DFT-LDA predicts that Si3Sn (P3m1) has an E_form of 0.13 eV/atom.
RPBE predicts that delta′-NNb has an E_form of -1.16 eV/atom. In the lab, NNb (phase not stated) shows a formation enthalpy of -56.2 kcal/mol, or -1.22 eV/atom (298 K).